Calculated properties

Formula	Symmetry	Method	Result
Ba$_3$Sn$_2$Ge$_2$	Immm	r2SCAN meta-GGA	electrons per atom (filled shells, Ba 5p) 6.0; band centre from the Fermi level (filled shells, Ba 5p) -14.14 eV; electrons per atom (filled shells, Sn 5s) 1.6; band centre from the Fermi level (filled shells, Sn 5s) -7.26 eV; electrons per atom (filled shells, Sn 5p) 3.4; band centre from the Fermi level (filled shells, Sn 5p) -2.14 eV
MnTi(BO$_3$)$_2$	R-3	r2SCAN+U	electrons per atom (filled shells, O 2p) 5.0; band centre from the valence band top (filled shells, O 2p) -4.06 eV
LaNi	Cmcm	r2SCAN meta-GGA	electrons per atom (filled shells, La 5d) 2.4; band centre from the Fermi level (filled shells, La 5d) -1.98 eV; electrons per atom (filled shells, La 4f) 0.2; band centre from the Fermi level (filled shells, La 4f) -1.55 eV; electrons per atom (filled shells, Ni 3d) 8.9; band centre from the Fermi level (filled shells, Ni 3d) -1.81 eV
VPd$_{15}$Sn$_4$	P4/mmm	r2SCAN meta-GGA	electrons per atom (filled shells, V 3d) 3.6; band centre from the Fermi level (filled shells, V 3d) -1.95 eV; electrons per atom (filled shells, Pd 4d) 9.3; band centre from the Fermi level (filled shells, Pd 4d) -2.92 eV; electrons per atom (filled shells, Sn 5s) 1.4; band centre from the Fermi level (filled shells, Sn 5s) -7.69 eV
Pd$_3$VTe$_8$	C2/m	r2SCAN+rVV10	electrons per atom (filled shells, Pd 4d) 9.1; band centre from the Fermi level (filled shells, Pd 4d) -3.80 eV; electrons per atom (filled shells, V 3d) 3.9; band centre from the Fermi level (filled shells, V 3d) -1.39 eV; electrons per atom (filled shells, Te 5s) 1.9; band centre from the Fermi level (filled shells, Te 5s) -11.52 eV
NbNi$_5$	F-43m	r2SCAN meta-GGA	electrons per atom (filled shells, Nb 4d) 4.4; band centre from the Fermi level (filled shells, Nb 4d) -3.00 eV; electrons per atom (filled shells, Ni 3d) 8.8; band centre from the Fermi level (filled shells, Ni 3d) -2.10 eV
C24H32N10O10Zn	P-1	r2SCAN+rVV10	electrons per atom (filled shells, N 2p) 3.7; band centre from the valence band top (filled shells, N 2p) -5.26 eV; electrons per atom (filled shells, H 1s) 0.6; band centre from the valence band top (filled shells, H 1s) -7.15 eV
La$_5$MgZn$_6$	Immm	r2SCAN meta-GGA	electrons per atom (filled shells, La 5d) 2.8; band centre from the Fermi level (filled shells, La 5d) -1.61 eV; electrons per atom (filled shells, La 4f) 0.2; band centre from the Fermi level (filled shells, La 4f) -0.93 eV; electrons per atom (filled shells, Zn 3d) 9.9; band centre from the Fermi level (filled shells, Zn 3d) -7.18 eV
Pb$_3$P$_4$O$_{13}$	P-1	r2SCAN meta-GGA	electrons per atom (filled shells, O 2p) 5.0; band centre from the valence band top (filled shells, O 2p) -3.12 eV
C$_6$H$_{12}$BNO$_6$	C222$_1$	r2SCAN+rVV10	electrons per atom (filled shells, O 2p) 4.7; band centre from the valence band top (filled shells, O 2p) -3.32 eV; electrons per atom (filled shells, N 2p) 4.2; band centre from the valence band top (filled shells, N 2p) -7.07 eV
Sc8Ni2In	C2/m	r2SCAN meta-GGA	electrons per atom (filled shells, Sc 3d) 1.8; band centre from the Fermi level (filled shells, Sc 3d) -1.35 eV; electrons per atom (filled shells, Ni 3d) 8.8; band centre from the Fermi level (filled shells, Ni 3d) -2.40 eV; electrons per atom (filled shells, In 5s) 1.3; band centre from the Fermi level (filled shells, In 5s) -5.89 eV
Ba$_3$Pd$_4$As$_4$	C2/m	r2SCAN meta-GGA	electrons per atom (filled shells, As 4p) 4.0; band centre from the Fermi level (filled shells, As 4p) -2.98 eV